DFT results

With r2SCAN+SOC, we obtain for tetragonal PbSiGe₆ [I4̄] a mean atomic volume of 24.3 Å^3/atom.

With DFT-HSE06, we obtain for orthorhombic TlCsSiCl₅Br [Imm2] a mean atomic volume of 30.2 Å^3/atom.

With DFT-r2SCAN, we obtain for Na2TiTeO6 [R3] (-1.6% biaxial strain in the (0001) plane) a mean atomic volume of 12.1 Å^3/atom.

With rigid-ion Morse (force field), we obtain for monoclinic barium erbium oxide Ba₂Er₂O₅ [C2/m] ((010) in-plane biaxial strain of +0.75%) a mean atomic volume of 17.1 Å^3/atom.

With PET-OMAD-S (machine-learned potential), we obtain for trigonal Ca₃Se₂Te [P3̄m1] (under 2 GPa) a mean atomic volume of 26.0 Å^3/atom.

Calculations on monoclinic ordered Sc₀.₅In₀.₅N [C2/m] with DFT-r2SCAN yield a mean atomic volume of 12.1 Å^3/atom.

Calculations on monoclinic Zn₄Pt₄AgCuLa₂ [P2/m] with r2SCAN+SOC yield a mean atomic volume of 17.9 Å^3/atom.

With HSE06+D3, we obtain for In2SeS [P3m1] a mean atomic volume of 28.5 Å^3/atom.

Calculations on cubic sodium palladium hydride NaPd₂H [Fd3̄m] with DFT (LDA) yield a mean atomic volume of 15.0 Å^3/atom.

Calculations on orthorhombic ordered Hg₀.₂₅Zn₀.₇₅S₀.₅Se₀.₅ [Cmm2] with DFT (LDA) yield a mean atomic volume of 21.6 Å^3/atom.

Calculations on hexagonal magnesium nitride [P6₃/mmc] ((0001) in-plane biaxial strain of +3%) with PET-MAD-S 1.6 (machine-learned potential) yield a mean atomic volume of 13.1 Å^3/atom.

Calculations on tetragonal calcium zinc oxide Ca₄ZnO₅ [I4] with DFT-HSE06 yield a mean atomic volume of 13.1 Å^3/atom.

Calculations on monoclinic calcium lead tungsten oxide Ca₂PbWO₆ [C2/m] with OFR2 yield a mean atomic volume of 14.1 Å^3/atom.

With DFT-PBEsol, we obtain for monoclinic Cd₂ZnPd₃Mg₃Ba₃ [Cm] a mean atomic volume of 26.7 Å^3/atom.

With PET-OMAD-S (machine-learned potential), we obtain for trigonal zirconium titanium nitride Zr₅TiN₆ [P3̄m1] a mean atomic volume of 11.4 Å^3/atom.

Calculations on rhombohedral Sn₃Si₄C₃ [R3m] ((0001) in-plane biaxial strain of +1%) with DFT-PBEsol yield a mean atomic volume of 17.8 Å^3/atom.